Q: What does r²SCAN give for a (101)-oriented surface of GaBe2CuS4 (space group I-4, tetragonal)?
A: The surface energy γ is 0.92 J m⁻².

Q: What does r2SCAN+rVV10 give for a (010)-oriented surface of SnCdGeAsP (space group P1, triclinic) (remark: may be polar)?
A: The surface energy γ is 0.88 J m⁻².

Task: estimate the r²SCAN result for the (10-11) surface of Mg3In (space group R-3m).
Answer: surface energy γ 0.62 J m⁻²

Task: estimate the r2SCAN+rVV10 result for a (011)-oriented surface of SrSb2 (space group P21/m, monoclinic) (remark: perhaps lowered by a distortion).
Answer: surface energy γ 0.59 J m⁻²

Task: estimate the r²SCAN result for a (13-3)-oriented surface of Zn2MgSe3 (space group Cc, monoclinic).
Answer: surface energy γ 0.46 J m⁻²

Task: estimate the r²SCAN result for a (103)-oriented surface of Cu9BaSi4 (space group I4/mcm, tetragonal).
Answer: surface energy γ 1.36 J m⁻²

Q: What does r²SCAN give for the (001) surface of CaGa2S4 (space group Imma)?
A: The surface energy γ is 0.06 J m⁻².

Q: What does r2SCAN+rVV10 give for a (100)-oriented surface of Cu2BaO2 (space group I41/amd, tetragonal)?
A: The surface energy γ is 0.79 J m⁻².

Task: estimate the r²SCAN result for the (101) surface of Y2GeAs (space group Cmcm).
Answer: surface energy γ 0.85 J m⁻²

Q: What does r²SCAN give for a (10-2)-oriented surface of Nb2Sr6O11 (space group P1, triclinic)?
A: The surface energy γ is 1.02 J m⁻².

Task: estimate the r²SCAN result for the (111) surface of BaSnP (space group P4/nmm).
Answer: surface energy γ 0.46 J m⁻²

Task: estimate the r²SCAN result for the (20-21) surface of Al5C3N (space group P63/mmc) (remark: may be polar).
Answer: surface energy γ 2.03 J m⁻²